Computed values

Within HSE06, an O vacancy near the interface of SiO2 on the polar faces of Al0.25Ga0.75N (4.7 Å into the amorphous SiO2 from interface 2, the N face, (000-1), of Al0.25Ga0.75N against SiO2, at a site bonded to 2 Si) (remark: one site in one model; a metastable level; its rebonding leaves an atom further out short of a bond; this method missed its lab check; includes rebonding) is found to have a ΔQ between the relaxed geometries of charge states +1 and 0 of 12.3 amu^½ Å.
Within r2SCAN-D4/SMD//B3LYP-D4 with no outer waters and a literature proton hydration energy, the formation of neutral [Ba(C4H4O6)(H2O)6] from [Ba(C4H5O6)(H2O)8]⁺ in aqueous solution with release of H⁺ and 2 H2O (ligand, in any protonation state: L-tartrate) (remark: the same calculation in ωB97M-V/SMD missed its lab check; the method's mean absolute error on like measurements is 4.0 log units) is found to have a pKa (25 °C) of 3.3.
Within PBEsol, a nearest-neighbor V_B–Sc_B pair in cubic boron nitride (lowest-energy state along the hop path) (remark: not checked against measurements) is found to have a relaxation volume of the defect with charge -3, electron chemical potential at the VBM of 15.3 Å3 and a trace of the relaxation volume tensor for q = -3, EF at the CBM of 13.9 Å3.
CHNCH adsorbed on Pt(111) was studied in optB88-vdW//rev-vdW-DF2 (remark: the same calculation in rev-vdW-DF2 missed its lab check), where its ΔE_form with CH4, NH3 and H2 gases as the energy reference equals 2.93 eV.
Within HSE06 ΔSCF, an O atom (bonded to 2 Si at 1.69 to 1.71 Å and 1 Hf at 2.40 Å; 3.3 Å from the defect's centre; 1.5 Å into the amorphous SiO2 from the interface) at interstitial O (charge -2; 1.4 Å into the amorphous SiO2 from the interface) in a stack of amorphous HfO2/amorphous SiO2 heterostructure (remark: atoms' shifts narrowly missed their lab check; one small model of the interface; includes a wider rearrangement of the stack; includes this model's interface dipole) is found to have an O 1s core-electron binding energy shift (ΔCEBE), zeroed at the interior average of the amorphous HfO2 film without the defect of 1.78 eV.
RhCl(CO) + HBr → RhHBrCl(CO) (gas phase, oxidative addition) was studied in PBE0-D3(BJ)//ωB97X-D3(BJ) (remark: the same calculation in ωB97M-V missed its lab check on transition metals' reaction enthalpies), where its ΔrH(298 K) equals -115.7 kJ mol⁻¹.
SiH2I2 on the Si-terminated (112) surface of tetragonal WSi2 bearing 4.8 CH3 species per nm² (supercell area of 1.24 nm²) was studied in optB88-vdW//rev-vdW-DF2 (remark: the same calculation in rev-vdW-DF2 missed its lab check on clean surfaces), where its adsorption energy ΔE_ads (exothermic negative) equals -0.45 eV and its change in adsorption energy relative to the clean surface (positive = weaker binding) equals 0.25 eV.
The band of the Hf-Cl stretch of Cl bonded to Hf (one mode per cell) at the reacting site after the step HfCl4 → HfCl3* + Cl* on bare monoclinic ZrO2(-111) (1.3 nm² cell) was studied in PBEsol (remark: the product may have lower forms), where its ⟨d⟩ of the stretching bonds equals 2.314 Å.
Within HSE06, interstitial H near the interface of SiO2 on the polar faces of GaN (1.8 Å into amorphous SiO2 from interface 1 (Ga face, (0001), of GaN against SiO2), bonded to 1 O at charge +1 and to 1 Si at charge -1, EF at the GaN VBM, vs. H2 molecules) (remark: one site in one model; includes a wider rearrangement of the stack; the H stays a proton, with its electrons on the stack's own atoms; not checked against measurements) is found to have a formation energy (q = 0) of 1.54 eV.
Within ωB97X-D3(BJ), the gas-phase protolysis Co(acac)2 + H2O2 → Co(acac)(OOH) + Hacac (Hacac: acetylacetone (enol), acac: acetylacetonate) is found to have a length of the new cobalt–oxygen bond in the first reaction product of 1.84 Å, a Mayer bond order of the new Co-O bond in the first product of 1.03, a Hirshfeld charge of Co in the first product of 0.43 e, an interatomic distance R(H-O) of the newly created bond in the second product of 1.01 Å and a H–O Mayer bond order in the second product (new bond) of 0.86.
A nearest-neighbor Lu_Hf–Lu_Hf pair in monoclinic hafnium oxide (overall spin moment 0 μB when the defect charge is 0, 1 μB when it is -1, metastable arrangement when it is -1) was studied in r2SCAN (remark: one charge is never the lowest (negative U); from an extrapolated curve; such values missed their lab check), where its E(q = 0, Req of q = -1) − E(q = 0, Req of q = 0) equals 3.54 eV.
Within PBEsol, Hf0.75Zr0.25O2:Ge (Pca2₁, Ge on 3.12% of cation sites) (no applied stress, Hf23Zr8GeO64 quasirandom supercell (one configuration), homogeneous reversal via polar-spacer layer interchange) (remark: the same calculation in r2SCAN+rVV10 missed its lab check; another path to the same state is lower; real films switch at far lower fields) is found to have an intrinsic coercive field for forward switching, from the steepest slope of the energy path of 13.9 MV/cm and an Ec,int from the path's maximum slope, backward direction of 14.1 MV/cm.
gaseous HfF(NMe2)3 (name: tris(dimethylamido)fluorohafnium) was studied in G0W0@ωB97X-D3(BJ)//ωB97X-D3(BJ) (remark: not checked against measurements), where its binding energy of occupied level 1 counted down from the HOMO, degenerate levels counted once equals 8.4 eV, its binding energy of occupied level 2 counted down from the HOMO, degenerate levels counted once equals 11.2 eV, its binding energy of occupied level 3 counted down from the HOMO, degenerate levels counted once equals 13.1 eV, its binding energy of occupied level 4 counted down from the HOMO, degenerate levels counted once equals 13.1 eV, its binding energy of occupied level 5 counted down from the HOMO, degenerate levels counted once equals 13.6 eV and its binding energy of occupied level 6 counted down from the HOMO, degenerate levels counted once equals 13.8 eV.
Co at the Σ3 (111)[1-10] symmetric tilt grain boundary in fcc Ir (one solute atom per 0.77 nm²) was studied in r2SCAN (remark: only its sign was checked against measurements), where its Rice-Wang change in work of separation per solute atom, solute left in its as-cleaved position (negative if embrittling) equals 0.11 eV and its change in work of separation per area, solute retained at the site exposed by cleavage equals 0.02 J/m².
oxygen vacancy in amorphous In–Ga–Zn–O (In:Ga:Zn = 4:2:3) (Fermi level at the conduction band edge, relative to ½O2) was studied in HISS (remark: a learned potential made the glass; not checked against measurements), where its standard deviation over samples of the lowest formation energy plus long-range migration barrier, charge +2 equals 0.18 eV.
Within DD-PBE0, O-site vacancy in 2:1 Sn:Zn amorphous oxide (cation atomic ratio) (Fermi level at the conduction band edge, relative to ½O2) (remark: a learned potential made the glass; not checked against measurements) is found to have a site-to-site standard deviation of the formation energy in charge state +2 of 0.69 eV.
An O atom (bonded to 1 In and 3 Zn; 3.94 Å from the defect) at an O vacancy (charge 0; the missing O was bonded to 2 In and 2 Zn; nearest metals In at 1.5 Å, In at 2.0 Å, Zn at 2.5 Å, Zn at 2.9 Å and Zn at 3.0 Å) in amorphous In-Zn-O with In:Zn = 1:3 was studied in HSE06 on r2SCAN geometries (remark: such values missed their lab check; a learned potential made the glass; includes a lasting rearrangement of the glass), where its ¹⁷O quadrupolar coupling constant C_Q equals 3.74 MHz.
A nearest-neighbor H_i–H_i pair in romarchite (tin monoxide) (C_4v configuration, q = 0) was studied in PBEsol at r2SCAN's lattice, where its hydrogen–hydrogen bond distance in the defect centre equals 0.780 Å.
migration of the P atom from a deeper site toward the Al-terminated (110) surface of Al3Ti (P areal density 1.4 nm⁻², from the energetically preferred site 2.15–5 Å below the surface to that in the top 2.15 Å) was studied in RPBE on rescaled rev-vdW-DF2 geometries (remark: not checked against measurements; metastable, as a structure with a displaced host atom lies over 1 eV lower; the saddle leads to a state with a displaced host atom; not the effective barrier, as the route passes a lower minimum that would trap the atom), where its saddle-point energy relative to the initial site, ZPE not included equals 0.31 eV.
Within HSE06 on r2SCAN geometries, an O atom (bonded to 3 In and 1 Zn; 3.20 Å from the defect) at interstitial H (charge -1; as a hydroxyl; nearest metals In at 2.4 Å, Zn at 2.5 Å, Zn at 2.5 Å, In at 2.6 Å and Zn at 3.4 Å) in amorphous In-Zn-O with In:Zn = 1:2 (remark: such values missed their lab check; a learned potential made the glass; it may ionize in a larger cell; metals trap two of the electrons, and in HSE06 such forms are almost never as stable as charge +1) is found to have a ¹⁷O quadrupolar coupling constant C_Q of 3.38 MHz.
Within r2SCAN, an O atom (bonded to 1 In and 2 Ga; 2.62 Å from the defect) at interstitial H (charge -1; as H on metal; nearest metals In at 1.8 Å, Ga at 2.0 Å, Zn at 2.0 Å, Ga at 2.8 Å and Ga at 3.1 Å) in amorphous In-Ga-Zn-O (In:Ga:Zn = 3:2:1) (remark: not checked against measurements; a learned potential made the glass; usually not the lowest form at this charge; without the cell's charged background, about 0.2 eV higher per unit of positive charge; with the core hole its sign may differ) is found to have an initial-state O 1s core-level binding energy shift relative to the O average in the defect-free film of 0.19 eV and an initial-state chemical shift of the O 1s XPS binding energy from the same atom's defect-free value of -0.12 eV.
Within PBEsol on HSE06 geometries, Sc on Si's site next to interstitial C in 4H-SiC in P63mc (4H polytype, charge 0, spin 1/2, on the quasi-cubic site of Si, about Cs symmetry, nucleus: Si with 4 C at 1.83 to 1.95 Å, 4.6 Å from the atom with the most spin) is found to have a Voronoi atomic spin population ρ of 0.012 electrons.
Within harmonic transition-state theory on RPBE//rev-vdW-DF2, the SiH(CH3)3* → SiH(CH3)2* + CH3* elementary step on ruthenium (0001) with 2.5 acac ligands per square nanometre (1.59 nm² cell, acac: acetylacetonate) (remark: the saddle has no imaginary mode on a rigid slab; any barrier to entering the layer is left out; DFT didn't follow the whole path; an earlier saddle may be higher; may be too fast, as any rise to the separated fragments isn't counted) is found to have a log10 of the reactive sticking probability at 300 °C, assuming no blocking by the layer of -23.8.
A Cl atom (bonded to Hf, and to 2 Ga of the surface) of intact adsorbed HfCl4 on clean (010) surface of β-Ga2O3 (θ = 0.73 nm⁻²) was studied in PBEsol ΔSCF on r2SCAN+rVV10 geometries (remark: not checked against measurements; the surface is metastable, as it has a lower form; at best metastable, as a reacted form is lower; a bond of the surface opens), where its ΔBE(Cl 2p3/2) vs. Cl bonded to Hf in HfCl4(g) equals -0.45 eV.